First-principles data

At the r²SCAN+rVV10 with PBEsol's Born charges and ε∞ level, rutile TiO$_2$ with 2 Al_Ti and 1 V_O per 12-f.u. cell (one quasi-random cell, stress-free, space group P1, the ideal rutile cell's axes a ≤ b, single domain at 0 K and fixed strain) (remark: this method missed its lab check; the cell is polar, so this may be a frozen ferroelectric's response; undoped rutile TiO2 comes out much too soft) shows a lowest principal static k-value of 78.7, an intermediate principal static relative permittivity of 135 and a largest principal zero-frequency dielectric constant of 162.
At the r²SCAN+rVV10 level, a polar o-phase (Pca21) Hf$_{0.5}$Zr$_{0.5}$O$_2$ (001) film with 6 layers of metal ions and vacuum on both sides (polar axis c, Hf and Zr in alternate planes, with 2 × (F⁻ added on the positive face and O replaced by F on the negative face) per 26 Å² cell, faces named by its polarization as cut) (remark: not checked against measurements; the film left that phase as it relaxed, and what it became depends on the search; the k-mesh can miss a band edge) shows an ionisation potential at the positive polar surface of 7.64 eV, an ionisation energy at the polarisation's negative face of 7.64 eV, an E$_{ea}$ (positively polarised face) of 3.33 eV, a depth of the conduction band minimum below the vacuum level of the negative polar face of 3.33 eV and a calculated bandgap energy (counting any surface states) of 4.31 eV.